Simulation summary

RhAl [Pm-3m], γ-line for a rigid shift of 1/2[1-11] on the (110) plane, 3% compressive strain normal to the plane, including the work done against the constant normal stress by PBEsol on r²SCAN geometries (remark: not checked against measurements) → fault energy after the whole slip (relaxed only along the normal) 1634 mJ/m²
dissociative ionization of gaseous WO2H2 into W(O)H2 + O⁺ + 2 e⁻ by electron impact by PBE0-D3(BJ)//ωB97X-D3(BJ) (remark: not checked against measurements) → thermochemical threshold energy at 0 K 21.12 eV
elementary step CHCHCHCHCCHC* + O* → CCHCHCHCCHC* + OH* on Ru(10-11) by r²SCAN+rVV10//rev-vdW-DF2 (remark: the same calculation in rev-vdW-DF2 missed its lab check) → activation barrier from the separately adsorbed reactants 1.44 eV
SOCl2 adsorption on OH- and H-covered Si(100)-2×1, one OH and one H per dimer, all OH on the same side of the row, coverage 0.85 per nm², reacted: split into SCl2 (unbound) and O (on Si), 1 S-O bond opened by r²SCAN+rVV10 (remark: not checked against measurements; other products may be lower) → reactive adsorption energy from the gas (negative if exothermic) -2.73 eV
ZrSi2(001) slab [Cmcm], axes: 3.7 × 14.8 × 3.7 Å by r²SCAN+rVV10//rev-vdW-DF2 (remark: not checked against measurements) → surface energy 1.75 J/m2
amorphous SiO2 surface bearing 4.1 OH groups per nm², reaction [C2H3O2]* + HfCpCl3 → Cl* + [C2H3O2]Hf(C5H5)Cl2 (HfCpCl3 = trichloro(cyclopentadienyl)hafnium) at a full inhibitor layer of acetic acid (bound by AcOH + OH* → C2H3O2* + H2O; 3.4 per nm²), 1.45 nm² periodic slab, gas held at 10 Pa by transition-state theory on ωB97M-V//r²SCAN+rVV10 (remark: not checked against measurements; an unconfirmed saddle; one patch of a glass that a learned potential made; the slab has a lower form; with estimated vibrations) → log10 of the net rate per site in s⁻¹, ignoring competing reactions (150 °C) -3.1, log10 of the net rate per site in s⁻¹, ignoring competing reactions (250 °C) -3.0, log10 of the net rate per site in s⁻¹, ignoring competing reactions (350 °C) -2.9
ferroelectric LiNbO3, Ru_Li center, using elemental reference phases for the atomic chemical potentials by rev-vdW-DF2 with HSE06 band edges (remark: not checked against measurements) → formation energy with Fermi level in mid gap 2.99 eV, most stable charge with Fermi level in mid gap 3 e
amorphous InGaZnO4 of low density (5.24 g/cm³), In atom (bonded to 5 O; 3.67 Å from the defect) at interstitial H (charge -1; as a hydroxyl; nearest metals Ga at 2.4 Å, Zn at 2.5 Å, Ga at 3.1 Å, Ga at 3.6 Å and Zn at 3.6 Å) by DFT (r2SCAN) (remark: not checked against measurements; a learned potential made the glass; it may ionize in a larger cell; metals trap two of the electrons, and in HSE06 such forms are almost never as stable as charge +1; includes a lasting rearrangement of the glass; without the cell's charged background, about 0.2 eV higher per unit of positive charge; with the core hole its sign may differ) → initial-state In 1s binding-energy shift (relative to its element's mean in the defect-free film) 0.02 eV, initial-state In 1s binding-energy shift (relative to the same atom without the defect) -0.18 eV
amorphous Si3N4 with surface densities of 4.3 NH2 and 4.3 NH per nm², reaction C2H2N3* + H* → triazole at a full inhibitor layer of 1,2,4-triazole (bound by triazole + NH2* → C2H2N3* + NH3; 3.4 per nm²), cell footprint 1.16 nm² by transition-state theory on HSE06-D3(BJ)//r²SCAN+rVV10 (remark: r2SCAN+rVV10 missed its lab check on layers' densities and losses; a higher saddle may lie on the way; its edge-sharing tetrahedra may be unusually reactive; one patch of a glass that a learned potential made; the slab has a lower form) → Arrhenius activation energy of the forward reaction (250 °C) 1.71 eV, log10 of the rate constant of the forward reaction in s⁻¹ (250 °C) -3.9
1,3-dimethylimidazol-2-ylidene adsorbed on amorphous HfO2 with 6.7 OH per nm², associative (non-dissociative) adsorption at 0.84 nm⁻² by r²SCAN+rVV10 (remark: one small patch, and a learned potential made the glass) → shortest bond from adsorbate C to surface Hf 2.48 Å
clean (111) facet of Cu, reaction RuO4 → RuO3* + O* at a full inhibitor layer of 1-hexyne (bound by BuCCH → C6H9* + ½ H2; 6.1 per nm²), less one molecule per cell,, 1.48 nm² periodic slab, gas held at 10 Pa by transition-state theory on r²SCAN+rVV10 (remark: not checked against measurements; from a constrained structure, not a true saddle; with estimated vibrations) → Arrhenius activation energy of the reaction from the adsorbed state (250 °C) 0.37 eV, log10 of the prefactor of the reaction from the adsorbed state in s⁻¹ (250 °C) 13.2, log10 of the rate constant of the reaction from the adsorbed state in s⁻¹ (250 °C) 9.6, log10 of the reverse rate constant in s⁻¹ (250 °C) 12.4, log10 of the forward rate per site in s⁻¹, ignoring the reverse reaction (250 °C) 4.3
wurtzite AlN [P63mc], vacancy on Al's site, charge -3, no free-carrier scattering, averaged over directions by r²SCAN + T-matrix and Boltzmann transport (remark: this method missed its lab check on dopants that give free carriers; the defect's scattering is probably a little low; a lower structure may have been missed; this charge state may not be the stable one) → threshold defect concentration (lowering the lattice thermal conductivity at 300 K by 10%) 4.5e+18 cm⁻³, threshold defect concentration (lowering the lattice thermal conductivity at 300 K by 50%) 6e+19 cm⁻³
InF3 surface with (01-12) orientation, reaction In* + 3 F* + 3 Hhfac(g) → In vacancy + In(hfac)3(g) + 3 HF(g) at a top In atom (originally bonded to 6 F), simulation cell with a 1.17 nm² cross-section parallel to the surface by ωB97M-V//r²SCAN+rVV10 (remark: r2SCAN+rVV10 missed its lab check on which materials etch) → overall reaction energy per atom removed 2.83 eV
Ge substituting for Ga together with added H near the amorphous SiO2/amorphous InGaZnO4 interface (structural model 2), d_int = 4.1 Å (in a-InGaZnO4, from interface #1) by DFT (r2SCAN) (remark: one site in one model; this method missed its lab check) → O-H bond length (charge state +2) 0.986 Å, harmonic O-H stretch wavenumber (charge state +2) 3355 cm-1, anharmonic O-H stretch wavenumber (charge state +2) 3063 cm-1, harmonic O-D stretch wavenumber (charge state +2) 2442 cm-1, anharmonic O-D stretch wavenumber (charge state +2) 2290 cm-1
Si-F acid hydrolysis of SiH2(SiH3)-F with H3O⁺ (halogen-etched Si cluster model, aqueous), with 3 extra explicit water molecules and 1 M etchant, via an associative route by ωB97M-V/SMD//B3LYP-D4 (remark: this method missed its lab check; no saddle was found, so a constrained structure stands in for it; probably too high, as the hydronium must stay beside the bond) → Gibbs energy of the first transition state relative to the separated reactants (Si-O forms, 25 °C) 54.7 kJ/mol
pair of neutral Sr and Pb atoms in vacuum, different orbitals for different spins, lowest state found by scalar-relativistic r²SCAN → expectation value of S² (1.4 Å apart) 0.00, expectation value of S² (1.5 Å apart) 0.00, expectation value of S² (1.6 Å apart) 0.00, expectation value of S² (1.8 Å apart) 0.00, expectation value of S² (2 Å apart) 0.00, expectation value of S² (2.2 Å apart) 2.01
amorphous Al2O3 surface bearing 7.2 OH groups per nm², reaction triazole* → triazole at a full inhibitor layer of 1,2,4-triazole (bound by triazole + OH* → C2H2N3* + H2O; 2.7 per nm²), cell footprint 1.11 nm² by transition-state theory on rev-vdW-DF2//r²SCAN+rVV10 (remark: r2SCAN+rVV10 missed its lab check on layers' densities and losses; one patch of a glass that a learned potential made; the saddle may be that of another motion; the slab has a lower form) → log10 of the net rate per site in s⁻¹, ignoring competing reactions (150 °C) -2.4, log10 of the net rate per site in s⁻¹, ignoring competing reactions (250 °C) 1.5, log10 of the net rate per site in s⁻¹, ignoring competing reactions (350 °C) 4.1, log10 of the net rate per site in s⁻¹, ignoring competing reactions (450 °C) 6.0
aqueous reaction with reactants H2O2 and SiH2(OH)(SiH2F) and products H2O and SiH2(OH)(OSiH2F), 1 M in pure H2O, no dissociation, no explicit solvent waters by LC-ωPBE-D3(BJ)/SMD//B3LYP-D4 (remark: checked against only a few measurements) → Gibbs energy of reaction at 25 °C -558.0 kJ/mol
step-free, uncovered NiSi(010) surface (MnP prototype), (1×1) surface cell by DFT (r2SCAN) (remark: not checked against measurements) → fraction of electrons reflected into another band 0.19
fluorine adatom on the clean TiN (100) surface, 0.86 adsorbates per nm² by vdW-DF2 → shortest bond from adsorbate F to surface Ti 1.85 Å
AlH3(N(CH3)3)* → AlH2(N(CH3)3)* + H* on Al/Ni-terminated NiAl(110) by harmonic transition-state theory on rev-vdW-DF2 (remark: this method missed its lab check on barriers) → log10 of the forward rate constant in s⁻¹ (200 °C) 12.4, log10 of the forward rate constant in s⁻¹ (300 °C) 12.6, log10 of the forward rate constant in s⁻¹ (400 °C) 12.7, log10 of the backward rate constant in s⁻¹ (300 °C, per site at unit coverages) 11.4, log10 of the reaction probability per collision from the gas (300 °C) 0.0
W(C6H6)(CO)2(g) dissociating to W(CO)2(g) and C6H6(g) by r²SCAN-D4//ωB97X-D3(BJ) (remark: not checked against measurements) → bond dissociation energy at 0 K 3.40 eV
gaseous ScCl2(SH) by PBE0-D3(BJ) → dipole moment 0.66 D, HOMO energy -8.07 eV, calculated HOMO-LUMO gap 5.11 eV, zero-point energy 29.2 kJ/mol, standard entropy at 298 K 357 J/(mol K), harmonic wavenumber of the strongest infrared band 466 cm-1
gas-phase reaction TeCl(NEtMe) → TeCl + NEtMe by a collision-limit estimate on CCSD(T)//PBE0-D3(BJ) (remark: not checked against measurements; spin-orbit coupling is treated only roughly) → log10 of an upper bound on the high-pressure rate constant in s⁻¹ (200 °C) -3.3, log10 of an upper bound on the high-pressure rate constant in s⁻¹ (300 °C) 0.5, log10 of an upper bound on the high-pressure rate constant in s⁻¹ (400 °C) 3.2
splitting of adsorbed MoO2Br2 into adsorbed MoO2Br and one bromine adatom on the silicon-terminated (10-11) plane of hexagonal MoSi2 by harmonic transition-state theory on rev-vdW-DF2 (remark: this method missed its lab check on barriers) → log10 of the forward rate constant in s⁻¹ (200 °C) 11.9, log10 of the forward rate constant in s⁻¹ (300 °C) 12.0, log10 of the forward rate constant in s⁻¹ (400 °C) 12.0, log10 of the reaction probability per collision from the gas (300 °C) 0.0
gas-phase reaction V(OEt)4 + NH3 → V(NH2)(OEt)3 + EtOH by ωB97M(2)//PBE0-D3(BJ) (remark: not checked against measurements; the barrier from the reactants' complex may be much higher) → activation enthalpy at 298 K (one step, from separated reactants) 53.5 kJ/mol
aqueous-phase Si–O bond scission in the SiO2 cluster model Si(OH)2F-OSiH3 by HO2⁻ without O–O cleavage in the anion, with 3 extra explicit water molecules and 1 M etchant, via an associative route by LC-ωPBE-D3(BJ)/SMD//B3LYP-D4 (remark: this method missed its lab check) → Gibbs energy of the reactant complex relative to the separated reactants (25 °C) -26.1 kJ/mol, Gibbs energy of the first transition state relative to the separated reactants (Si-O forms, 25 °C) 12.4 kJ/mol, Gibbs energy of the intermediate relative to the separated reactants (adduct, 25 °C) -18.2 kJ/mol, Gibbs energy of the second transition state relative to the separated reactants (Si-O breaks, 25 °C) 42.5 kJ/mol, Gibbs energy of the product complex relative to the separated reactants (25 °C) 5.1 kJ/mol
amorphous mixed oxide of indium, gallium and zinc in the atomic proportions 3:2:1, In atom (neighbours O at 2.08, 2.15, 2.21, 2.21 and 2.26 Å; nearest metal Zn at 3.33 Å; 5.16 Å from the defect) at an O vacancy (charge +1; the missing O was bonded to 2 In, 1 Ga and 1 Zn; nearest metals Ga at 2.0 Å, Zn at 2.5 Å, In at 2.7 Å, In at 3.1 Å and In at 3.6 Å) by LAK on r²SCAN geometries (remark: not checked against measurements; a learned potential made the glass; it may ionize in a larger cell; the isotropic part lacks core polarization; this form is never the stable one in HSE06) → isotropic ¹¹⁵In hyperfine coupling 293 MHz, principal ¹¹⁵In hyperfine value (smallest in size) 288 MHz, principal ¹¹⁵In hyperfine value (middle in size) 288 MHz, principal ¹¹⁵In hyperfine value (largest in size) 303 MHz
amorphous In-Ga-Zn oxide (In:Ga:Zn = 10:1:1), O atom (bonded to 2 In and 1 Ga at 1.83 to 2.10 Å), defect-free, quenched sample 1 by r²SCAN with semicore states (remark: such values missed their lab check; a learned potential made the glass) → quadrupole coupling C_Q of ¹⁷O 4.82 MHz
H-terminated Si(001)-(2×1) apart from the reaction site, with one Ge atom in the nearest equivalent top-layer site not bonded to the reaction site, reaction SiH2Cl2(g) → SiH2Cl* + Cl* (dissociative adsorption) at the two atoms of one dimer (bare Si and bare Si), cell cross-section 2.36 nm² parallel to the surface by transition-state theory on r²SCAN+rVV10 (remark: this method missed its lab check on barriers) → log10 of the rate constant of crossing the barrier in s⁻¹ (from the adsorbed state, 800 °C) 11.7, log10 of the rate constant of crossing the barrier in s⁻¹ (from the adsorbed state, 1000 °C) 11.7
interstitially incorporated P in amorphous Ti37Al27C36, relaxed from the largest voids, site-averaged by DFT (r2SCAN) (remark: not checked against measurements; a learned potential made the glass) → solution energy (against bulk P) -0.56 eV
organosilicate glass (SiCOH) with one methyl group to each Si (modelled as Si22C22O33H66), one N2 molecule, at one cell's bottleneck, centred 1.95 Å from the nearest atom of the undisturbed glass, closest contact N to H 2.54 Å by PBE0-D3(BJ) on r²SCAN+rVV10 geometries (remark: not checked against measurements; the glass is a bond-switching model; the top is approximate, as no saddle converged) → barrier to permeation (highest point of the easiest path through the glass, relative to the free gas) 0.09 eV, barrier to diffusion (highest point of the easiest path through the glass, relative to the lowest site) 0.28 eV